formula & symmetry & system & theory & mean distance from H to 2 Hf neighbours (for the defect's H, 96-site cell, one k-point) [Å] \\
\hline
monoclinic HfO2 & P21/c & La on Hf's site next to interstitial H, charge -2, C1 symmetry & PBEsol at r2SCAN's lattice & 2.083 \\